| formula | space group | functional | density of states within about 0.4 eV of the Fermi level [states/eV per atom] | spin polarisation near the Fermi level [%] | largest spin moment on one atom [μB] |
|---|---|---|---|---|---|
| MnRuCoGa | #216 | r2SCAN+rVV10 | 0.802 | 59.86 | 3.001 |